Computed values

When B_Si–H complex near the SiO2/Si(001) interface (model 3) (at a depth of 3.5 Å in the Si from interface 1) is calculated with r2SCAN (remark: one site in one model; one charge is only metastable; its depth differs with its charge; the same calculation in HSE06 missed its lab check), the thermodynamic transition level ε(-1/-2) relative to the Si valence band maximum is 1.19 eV. When an Au_In center in indium phosphide (InP) (ground-state structure at each charge state q) is calculated with HSE06 (remark: the spin is unsure), the V_rel (q = 0) is -7.8 Å³, the lowest (most negative or least positive) strain derivative of the formation energy among defect orientations, (001) biaxial tension, q = 0 is -5 meV/%, the largest (most positive or least negative) strain derivative of the formation energy among defect orientations, (001) biaxial tension, q = 0 is 49 meV/%, the strain derivative of the defect formation energy for uniaxial stress along [110] (tensile strain positive), charge state 0, minimum over defect orientations is -34 meV/% and the highest slope of formation energy vs. tensile strain among defect orientations, uniaxial stress along [110], charge 0 is 30 meV/%. When PtAl2 in Fm-3m (fluorite-type structure, in uniaxial strain normal to (100), lateral lattice held) is calculated with RPBE, the true stress in tension at 18% strain is 18.9 GPa, the true stress in tension at 21% strain is 20.8 GPa and the true stress in tension at 24% strain is 22.3 GPa. When an O atom (neighbours In at 2.10 Å (which has 5 O), In at 2.15 Å (6 O), In at 2.17 Å (6 O)) in amorphous In-Ga mixed oxide with a molar In-to-Ga ratio of 3:1 (defect-free, melt-quenched sample 7, broadened by 1 eV, energy scale aligned to the experimental peak of ZnO) is calculated with r²SCAN with a full core hole (remark: such values missed their lab check; a learned potential made the glass), the O K-edge onset energy (σ = 0.25 Mb) is 531.18 eV, the O K-edge XAS centroid (528–548 eV) is 538.10 eV, the energy of the 1st of 4 peaks in the oxygen K-edge X-ray absorption spectrum is 532.7 eV, the photon energy of O K-edge absorption peak 2 of 4 is 536.2 eV, the O K-edge XAS peak energy E_peak (3rd of 4) is 538.6 eV and the E_peak (O K-edge XAS, peak 4 of 4) is 542.9 eV. We ran BEEF-vdW on rev-vdW-DF2 geometries on an ordered monolayer of the alcohol C10H5F17O (R-OH → RO* + ½ H2, R = 1H,1H,2H,2H-perfluorodecyl) on (100) face of bare copper (3.16 molecules/nm², 1 per cell) (remark: not checked against measurements) and found that its ΔE_rxn per molecule (vs uncoated surface + gas, negative if favourable) is -0.95 eV and its WF of the uncoated surface is 4.73 eV. We ran rev-vdW-DF2 on an ordered monolayer of the phosphonic acid C11H25O3P (R-PO(OH)2 → RPO3H* + ½ H2, R = undecyl) on clean RuAl(110) surface (3.99 molecules/nm², 1 per cell) (remark: r2SCAN+rVV10's magnetism here may be an artefact) and found that its total number of gauche linkages in the tails is 0 per cell, its number of adsorbate–surface bonds averaged over the molecules is 2 per molecule, its d(O_mol–Al_surf) is 1.89 Å and its d(O_mol–Ru_surf) is 2.22 Å. When a Zn atom (bonded to 4 O; 3.53 Å from the defect) at interstitial H (charge +1; as a hydroxyl; nearest metals Zn at 2.3 Å, Zn at 2.4 Å, In at 2.7 Å, Zn at 2.9 Å and Zn at 3.2 Å) in amorphous In-Zn oxide (In:Zn = 1:3) is calculated with r2SCAN (remark: such values missed their lab check; a learned potential made the glass; includes a lasting rearrangement of the glass), the ⁶⁷Zn quadrupolar coupling constant C_Q is 18.6 MHz and the η_Q is 0.19. We ran a collision-limit estimate on CCSD(T)//PBE0-D3(BJ) on the gas-phase reaction Mo(PF3)3 → Mo(PF3)2 + PF3 (remark: not checked against measurements; a ground state's spin is unsure) and found that its log₁₀ of the upper-bound high-pressure-limit rate coefficient in s⁻¹ at 400 °C is 0.0. When the reaction O-WF5* + BH3 → O-WHF4* + BH2F (ligand swap with a co-reactant; following O-H* + WF6 → O-WF5* + HF; the grafted W is bonded to one O of the surface) on α-cristobalite SiO2(101) with single silanols (one OH per surface Si) at 4.9 per nm² (surface supercell of 1.63 nm²) is calculated with transition-state theory on RPBE//r²SCAN+rVV10 (remark: not checked against measurements; a higher saddle may lie on the way; a lower path may exist), the log10 of the reaction rate per free site in s⁻¹ from the gas at 1 Torr and 100 °C is -9.2, the log10 of the reaction rate per free site in s⁻¹ from the gas at 1 Torr and 200 °C is -7.0, the log10 of the reaction rate per free site in s⁻¹ from the gas at 1 Torr and 300 °C is -5.6, the log10 of the reaction rate per free site in s⁻¹ from the gas at 1 Torr and 400 °C is -4.5, the log10 of the rate constant in s⁻¹ from the adsorbed state at 100 °C is -3.1 and the log10 of the rate constant in s⁻¹ from the adsorbed state at 200 °C is 0.2. We ran r2SCAN on an O atom (bonded to 2 In and 1 Zn; 3.63 Å from the defect) at an O vacancy holding one H (charge -1; as H on metal; the missing O was bonded to 3 In; nearest metals In at 1.7 Å, In at 2.3 Å, In at 2.5 Å, In at 3.0 Å and In at 3.0 Å) in amorphous In-Zn mixed oxide with a molar In-to-Zn ratio of 2:1 (remark: such values missed their lab check; a learned potential made the glass; the structure isn't a minimum in HSE06; it may ionize in a larger cell; metals trap two of the electrons, and in HSE06 such forms are almost never as stable as charge +1) and found that its ¹⁷O NMR quadrupolar coupling parameter C_Q is 5.85 MHz and its η_Q is 0.39. When the decomposition of surface-bound HCOOH to surface-bound HCOO and H on Mo(321) with 3.6 coadsorbed N(CH3)2 per nm² (A = 1.11 nm²) is calculated with optB88-vdW//rev-vdW-DF2 (remark: the same calculation in rev-vdW-DF2 missed its lab check on clean surfaces' barriers), the forward barrier E_a,fwd, referenced to the adsorbed reactant is 0.60 eV, the reverse activation barrier from the separately adsorbed products is 2.01 eV and the transition-state destabilisation relative to the clean surface, both energies referenced to the gas (positive = less stable) is 0.14 eV. We ran CCSD(T)//ωB97X-D3(BJ) on the gas-phase dissociative ionization e⁻ + GeMe3Et → GeMe2Et + CH3⁺ + 2 e⁻ (remark: not checked against measurements) and found that its thermodynamic threshold energy at 0 K is 13.29 eV. We ran ωB97X-D3(BJ) on the activated complex through which Ti(CH3)Cl3 and SiH2I2 exchange ligands in the gas phase to form Ti(CH3)Cl2I and SiH2ClI (singlet pathway) and found that its length of the Ti-Cl bond being cleaved is 2.50 Å, its breaking-bond Ti-Cl MBO is 0.55, its length of the Si-I bond being cleaved is 2.71 Å, its breaking-bond Si-I MBO is 0.64, its d(Ti–I) of the forming bond is 2.70 Å and its Mayer bond order (MBO) of the Ti–I bond being formed is 0.78. When O on P's site next to a vacancy of Ga in zinc-blende GaP in F-43m (charge 0, spin 1, about C3v symmetry, nucleus: P with 4 Ga at 2.36 to 2.39 Å, 3.93 Å from the atom with the most spin, mean of 6 alike) is calculated with PBEsol on HSE06 geometries (remark: the isotropic part lacks core polarization; in a test radical the isotropic part was over 25% off the all-electron value), the isotropic hfcc a(³¹P) is 12.7 MHz and the ³¹P dipolar HFC A_dip (A∥ = A_iso + 2A_dip) is 8.13 MHz. When the Si-O bond-breaking step in wet etching of low-k OSG (modeled by the Si(CH3)(OH)2-OSiH3 cluster) by aqueous F⁻ (2 additional explicit water molecules, 1 M etchant, associative mechanism) is calculated with DLPNO-CCSD(T)/CBS//B3LYP-D4 plus ωB97M-V/SMD solvation (remark: this method missed its lab check), the Δ‡G at 25 °C (greatest increase from the reactants or any preceding local minimum) is 48.5 kJ mol⁻¹ and the per-bond log10 TST rate (rate in s⁻¹) for 1 M etchant at T = 25 °C is 4.3. When SiH3N(CH3)2 adsorbed on Si-terminated CoSi2(111) precovered with 6.3 CH2CHCH2 per nm² (1.12 nm² cell) is calculated with rev-vdW-DF2 (remark: the surface itself rearranges; the search may have missed a lower arrangement of the layer), the net charge of the adsorbed species by Bader analysis is 0.00 e, the adsorption-induced work function change is -0.08 eV and the top harmonic vibrational frequency of the adsorbed species is 3009 cm⁻¹. We ran LDA on r²SCAN+rVV10 geometries on a shorted capacitor of polar (Pca21) Hf0.5Zr0.5O2 (111) between Rh(111) electrodes (6 cation planes thick, ordered alloy, fcc Rh strained to fit the film, abrupt single-domain model, polarization counted from cubic fluorite, with 1 O removed for each outermost cation at its top interface, at the top electrode) (remark: the same calculation in r2SCAN+rVV10 missed its lab check; includes any change in the interface's bonding) and found that its electron barrier with polarization pointing away from the electrode minus that with it pointing toward the electrode is 0.26 eV. We ran r2SCAN on iron monoaluminide (FeAl) in Pm-3m, no. 221 (tensile loading in the [100] direction, uniaxial stress state) (remark: a lower, probably false magnetic state was set aside; run without spin, though a magnetic state lies lower at the highest stress; past the first instability in r2SCAN) and found that its relative change in volume ΔV/V_0 under 7.5% tensile strain is 2.6 %, its relative change in volume ΔV/V_0 under 10% tensile strain is 3.6 %, its relative change in volume ΔV/V_0 under 12.5% tensile strain is 4.5 %, its relative change in volume ΔV/V_0 under 15% tensile strain is 5.5 %, its relative change in volume ΔV/V_0 under 17.5% tensile strain is 6.4 % and its relative change in volume ΔV/V_0 under 20% tensile strain is 6.7 %. When the gas-phase oxidative addition Pt(CH3)2(CO) + HI → PtH(CH3)2I(CO) is calculated with ωB97X-D3(BJ) (remark: a species has a lower, rearranged form), the interatomic distance of the former I–H bond in the product is 3.94 Å, the Mayer bond order (MBO) of the cleaved I–H bond in the product is 0.07, the product Pt-I bond length (bond formed by the reaction) is 2.62 Å, the Mayer bond order of the new Pt-I bond in the product is 0.74, the product Pt-H bond length (bond formed by the reaction) is 1.53 Å and the Mayer bond order of the new Pt-H bond in the product is 0.82. We ran r2SCAN on an In atom (bonded to 6 O; 3.85 Å from the defect) at an O vacancy with one H 3.5 Å away (charge -1; as H on metal; the missing O was bonded to 1 In and 3 Zn; the metals nearest to the vacant site are In at 1.6 Å, In at 1.8 Å, Zn at 2.0 Å, Zn at 3.6 Å and In at 3.9 Å) in InGaZnO4 (amorphous, quench rate = 270 K/ps) (remark: such values missed their lab check, which had only other elements; a learned potential made the glass; metals trap two of the electrons, and in HSE06 such forms are almost never as stable as charge +1; includes a lasting rearrangement of the glass) and found that its indium-115 quadrupolar coupling C_Q is 164 MHz and its η_Q is 0.83. When an O atom (bonded to 3 Si at 1.72 to 1.84 Å; 4.8 Å from the defect's centre; 5.9 Å into the amorphous SiO2 from the other interface) at an O vacancy (charge +2; 4.6 Å into the amorphous SiO2 from the interface) in a stack of SiO2/4H-SiC(1-100) stack is calculated with r²SCAN ΔSCF on HSE06 geometries (remark: atoms' shifts narrowly missed their lab check; one small model of the interface; atoms move off their sites; not converged with the cell's size), the E_B(O 1s, with defect) − E_B(O 1s, same atom without defect) is 2.92 eV. We ran r²SCAN+rVV10 on a 3-atom Mn cluster on bare C54-TiSi2(001) (lowest form found, unreacted with the surface) (remark: this method missed its lab check; rests on an intact structure that is metastable against reacting with the surface; the thin slab distorts; the surface is metastable, as it has a lower form) and found that its energy released per atom when isolated adatoms aggregate into the cluster (positive if exothermic) is 0.50 eV, its detachment energy of one atom to an isolated adatom is 0.77 eV and its cluster binding energy per atom with respect to atoms in vacuum (> 0 if bound) is 2.99 eV. We ran r2SCAN on a Si dangling bond with N_2O back-bonds and its Si swapped for Sb, in the interface region of Si4O5N2 on a Si(001) substrate (4.1 Å from interface 1 on the amorphous Si4O5N2 side) (remark: one site in one model; one charge is only metastable; includes a wider rearrangement of the stack; the same calculation in HSE06 missed its lab check) and found that its thermodynamic transition level ε(0/-1) relative to the Si valence band maximum is 1.07 eV. When an O vacancy near the amorphous SiO2/β-Ga2O3(010) interface (2.4 Å into the β-Ga2O3 from interface 1, at a site bonded to 4 Ga, Fermi level at the VBM of β-Ga2O3, against O2 molecules) is calculated with r2SCAN (remark: one site in one model; not checked against measurements), the E_form(q = +2) is -0.63 eV, the E_form(q = +1) is 2.12 eV and the E_form(q = 0) is 4.21 eV. We ran r²SCAN+rVV10 on AP-AlSe/SnS2 with GaSe-type AlSe above SnS2, AbC AccA stacking (stacking listed bottom to top, anions in uppercase, layers strained to a common in-plane lattice constant) (remark: not checked against measurements) and found that its interlayer distance between facing atomic planes is 3.209 Å, its electrostatic potential jump from the vacuum below to the vacuum above is 103.3 mV, its interlayer shear mode of rigid layers is 16.6 cm⁻¹, its interlayer breathing mode frequency in the rigid-layer approximation is 30.6 cm⁻¹ and its interlayer electron transfer (bottom to top) is -3.32 ×10¹² cm⁻². When the removal of one surface atom as RhF3(g) on initially bare Rh(100), after adsorbing 13.9 F per nm² (1.15 nm² cell) is calculated with RPBE//r²SCAN+rVV10 (remark: not checked against measurements; an upper bound), the E_removal (easiest site found, any ligands from the surface) is 0.88 eV. We ran HSE06 on r²SCAN geometries on an In atom (bonded to 5 O; 3.36 Å from the defect) at interstitial H (charge -1; as a hydroxyl; nearest metals In at 2.6 Å, In at 3.0 Å, In at 3.0 Å, In at 3.3 Å and In at 3.3 Å) in amorphous In-Zn oxide (In:Zn = 5:1) (remark: such values missed their lab check, which had only other elements; a learned potential made the glass; the structure isn't a minimum in HSE06; it may ionize in a larger cell; metals trap two of the electrons, and in HSE06 such forms are almost never as stable as charge +1; includes a lasting rearrangement of the glass; the sign means little, as η is near 1) and found that its indium-115 quadrupolar coupling C_Q is 241 MHz. When the etch step (*Si)3SiBr + Cl(g) → Si-Cl-Si, with the radical bridging the two atoms whose bond has parted (Cl• breaking the Si-Si back bond) on Si(111) whose top-layer Si atoms each carry one Br (cell area 1.15 nm²) is calculated with HSE06-D3(BJ)//r²SCAN+rVV10 (remark: not checked against measurements; its electronic state is in doubt; without the halogen atom's spin-orbit coupling), the reaction energy from the separated reactants to the product is 0.50 eV. When gaseous TiCp2Me (name: bis(cyclopentadienyl)(methyl)titanium) is calculated with binary-encounter-Bethe (BEB) theory on G0W0 levels//ωB97X-D3(BJ) (remark: not checked against measurements), the total ionization cross section at an incident electron energy of 50 eV is 30.9 Å², the total ionization cross section at an incident electron energy of 70 eV is 32.3 Å², the total ionization cross section at an incident electron energy of 100 eV is 31.2 Å², the total ionization cross section at an incident electron energy of 200 eV is 24.5 Å², the total ionization cross section at an incident electron energy of 500 eV is 14.3 Å² and the total ionization cross section at an incident electron energy of 1000 eV is 8.65 Å². We ran binary-encounter-Bethe (BEB) theory on G0W0 levels//ωB97X-D3(BJ) on gaseous SiHBrI (name: bromoiodosilyl radical) (remark: not checked against measurements) and found that its k_iz (Maxwellian, T_e = 2 eV) is 6.4e-16 m³/s, its k_iz (Maxwellian, T_e = 3 eV) is 4.7e-15 m³/s, its k_iz (Maxwellian, T_e = 5 eV) is 2.7e-14 m³/s and its k_iz (Maxwellian, T_e = 10 eV) is 1.2e-13 m³/s. When the product-side complex on the gas-phase ligand-exchange pathway from Ta(CH3O)5 + AlCl3 to Ta(CH3O)4Cl + Al(CH3O)Cl2 (total electron spin 0) is calculated with ωB97X-D3(BJ), the ΔS(298 K, 1 bar) relative to separated reactants is -207.4 J/(mol K), the length of the extra oxygen-aluminum bond connecting the two reaction partners is 1.79 Å, the O-Al Mayer bond order (extra bond between the reactants) is 0.75 and the q_Hirshfeld (first reactant fragment) is 0.28 e. We ran HSE06 ΔSCF on r²SCAN+rVV10 geometries on a surface Zn atom (bonded to 4 O; 1.3 Å below the adsorbate-free surface's top heavy atom; one of 2 alike) beside intact adsorbed AlCl3 on hydroxylated wurtzite ZnO(0001) (5.6 bridging OH/nm²) (coverage = 0.92/nm2) (remark: its lab check passed, but had no case like this; the slab has an unscreened polarization field; partly dissociated, with a bond stretched by over 18%; the slab's own field lowers the top's lines by roughly 0.2 eV against the substrate's; its calibration, in a metal, may not carry over; at best metastable, as a reacted form is lower; a bond of the surface opens) and found that its Zn 2p3/2 BE (vs. E_vac of the adsorbate-free surface, one-point calibration to experiment) is 1024.76 eV.